First-principles data

## SiH(CH3)3* → Si(CH3)3* + H* on Pt(111)
harmonic transition-state theory on RPBE//rev-vdW-DF2 results
remark: the path may rise further; it probably has a faster way to split; only an estimate, as no saddle converged
300 °C reverse rate constant per site at unit coverages, log10(k/s⁻¹): -4.2
log10 of the reactive sticking probability at 300 °C: -12.9

## dissociation of adsorbed NH into adsorbed H and N on NH-covered Rh(211) (precoverage 9.4 nm⁻²), 1.07 nm² surface supercell
harmonic transition-state theory on RPBE//rev-vdW-DF2 results
remark: the layer rearranges into a higher form than its reference, and a lower one may exist
300 °C reverse rate constant per site at unit coverages, log10(k/s⁻¹): 7.9

## SiH2I2* dissociation to SiHI2* and H* on the Co/Si-terminated CoSi(100) surface at a preadsorbed CO coverage of 3.4 nm⁻², 1.17 nm² surface supercell
harmonic transition-state theory on RPBE//rev-vdW-DF2 results
300 °C reverse rate constant per site at unit coverages, log10(k/s⁻¹): 10.9
log10 of the reactive sticking coefficient at 300 °C, neglecting site blocking by the layer: 0.0

## cyclo[C(CH3)(SiI3)CHCHCHCH]* → (MeCp)* + SiI3* on the Si-terminated ZrSi2(021) surface (axes c < a < b)
harmonic transition-state theory on RPBE//rev-vdW-DF2 results
300 °C reverse rate constant per site at unit coverages, log10(k/s⁻¹): -5.0
log10 of the reactive sticking probability at 300 °C: -18.6

## transfer of the cyclo-C(CH2CH2)CHCHCHCH ligand from the Mo adatom of Mo(cyclo-C(CH2CH2)CHCHCHCH)* to the Mo(110) surface
harmonic transition-state theory on RPBE//rev-vdW-DF2 results
remark: the barrier may be far too high, as the path may not begin at the reactant's lowest pose
300 °C reverse rate constant per site at unit coverages, log10(k/s⁻¹): 6.0

## reaction of adsorbed HfI4 with adsorbed SiCl3 to adsorbed HfI3 and adsorbed SiCl3I on Si-terminated HfSi(210) (axes b < c < a)
harmonic transition-state theory on optB88-vdW//rev-vdW-DF2 results
remark: the same calculation in rev-vdW-DF2 missed its lab check on barriers; an adsorbate has partly split; close to its periodic image, so may depend on the cell's size; the barrier may be too low, as DFT didn't follow the whole path; a much lower path may exist
300 °C reverse rate constant per site at unit coverages, log10(k/s⁻¹): 6.7

## reaction Ti(NH3)CpCl2* → Ti(NH3)CpCl* + Cl* on N/Ti-terminated TiN(100)
harmonic transition-state theory on RPBE//rev-vdW-DF2 results
remark: a lower minimum than the products' lies just after the saddle
300 °C reverse rate constant per site at unit coverages, log10(k/s⁻¹): 8.6

## elementary step CH3CH2OH* → CH2CH2OH* + H* on C2H5-covered Ru(0001) with 4.9 preadsorbed C2H5 per nm², 1.02 nm² surface supercell
harmonic transition-state theory on RPBE//rev-vdW-DF2 results
remark: the layer has a lower arrangement that the search missed; the search may have missed a lower arrangement of the layer
300 °C reverse rate constant per site at unit coverages, log10(k/s⁻¹): 6.6
log10 of the reactive sticking coefficient at 300 °C, neglecting site blocking by the layer: -21.2

## WI2* → WI* + I* on W(110)
harmonic transition-state theory on optB88-vdW//rev-vdW-DF2 results
remark: the same calculation in rev-vdW-DF2 missed its lab check on barriers; a pose with a barely broken bond is lower; the barrier may be too low, as DFT didn't follow the whole path
300 °C reverse rate constant per site at unit coverages, log10(k/s⁻¹): 12.7

## reaction IrCp(CO)* → Ir(CO)* + (Cp)* on Ir(100)
harmonic transition-state theory on rev-vdW-DF2 results
remark: this method missed its lab check on barriers
300 °C reverse rate constant per site at unit coverages, log10(k/s⁻¹): 0.8

## the reaction TaI2* → TaI* + I* on Al-terminated Al3Ta(110) precovered with 9.3 C per nm², 1.4 nm² cell
harmonic transition-state theory on rev-vdW-DF2 results
remark: this method missed its lab check on clean surfaces' barriers; the surface itself rearranges; the layer rearranges into a lower form than its reference; the layer has a lower arrangement that the search missed; counts from the reactant's rearranged layer; the top may be too high, as its layer is in a higher form than the reactant's; the search may have missed a lower arrangement of the layer; may include a further rebuilding of the surface
300 °C reverse rate constant per site at unit coverages, log10(k/s⁻¹): 1.7

## SiH3Cl* dissociation to SiH3* and Cl* on the Ni/Si-terminated NiSi(111) surface at a preadsorbed CO coverage of 8.6 nm⁻², 1.16 nm² surface supercell
harmonic transition-state theory on r2SCAN+rVV10//rev-vdW-DF2 results
remark: the same calculation in rev-vdW-DF2 missed its lab check on clean surfaces' barriers; the surface itself rearranges; the layer rearranges into a higher form than its reference, and a lower one may exist; the barrier may be too high, as the path starts above the reactants' lowest state
300 °C reverse rate constant per site at unit coverages, log10(k/s⁻¹): -10.1